Computed values

According to DFT (LDA), SnAu2MgS4 (space group P-42m) has a cell volume per atom of 22.8 Å³ per atom.
According to DFT (r2SCAN), GaAl2P3 (space group P3m1) (+1.6% uniaxial strain along [0001], other dimensions held) (remark: without LO-TO splitting) has a highest optical phonon frequency at Γ of 440 cm^-1.
According to DFT (LDA), hcp Fe (space group P63/mmc) has a DOS near E_F (about ±0.2 eV) of 1.137 states/eV per atom and an avg. Fermi velocity v_F of 3.804 10⁵ m/s.
According to SevenNet-l3i5 (machine-learned potential), MgZnCe (space group P6_3/mmc) has a formation enthalpy of -0.16 eV/atom.
According to Stillinger-Weber (force field), Zn5Hg3S6Te2 (space group P3m1) has a cell volume per atom of 23.9 Å³ per atom.
According to OFR2, dititanium carbide (space group P-3m1) has a DOS near E_F (about ±0.2 eV) of 0.768 states/eV per atom and an avg. Fermi velocity v_F of 2.564 10⁵ m/s.
According to rVV10, C12H32N2O9 (space group C2) (remark: doubtful) has a directional harmonic mean hole mass ⟨1/m_h*⟩⁻¹ of 8.028 m₀.
In the lab, Ge (Fd-3m) shows a shear modulus of 54.8 GPa and a Young's modulus of 129 GPa. At the DFT (r2SCAN) level, Ge (space group P43212) shows a G_H of 55.07 GPa, an E_Hill of 128.1 GPa, a C11 of 174.5 GPa, a C12 of 20.48 GPa and a C13 of 26.65 GPa.
At the DFT (PBEsol) level, GaAl3Y2N6 (space group P4mm) (under 5 GPa pressure) shows a calculated energy band gap of 0.00 eV.
Experimentally, SnCo2V (Fm-3m) has a = 5.98 Å (L2_1). According to DFT (PBEsol), SnCo2V (space group Fm-3m) has a D_calc of 9.127 g/cm^3, an average nearest-neighbor distance of 2.571 angstrom, a cell parameter a of 5.937 angstrom and a ⟨d_NN⟩ (Sn site, 8-fold coordination) of 2.571 angstrom.
At the r2SCAN+D3(BJ) level, C6H18Cl4P2Si (space group P2_1/c) (under 2 GPa pressure) (remark: doubtful) shows a directional harmonic mean hole mass ⟨1/m_h*⟩⁻¹ of 2.202 m₀.
According to hybrid DFT (HSE06), PtI2Br (space group C2/c) (+2% isotropic strain within the (001) plane) has a calculated lowest direct bandgap of 1.078 eV.